DFT results

crystal; symmetry; functional; bulk modulus B [GPa]
Sn2SeO5; P-421c, #114; PBEsol; 16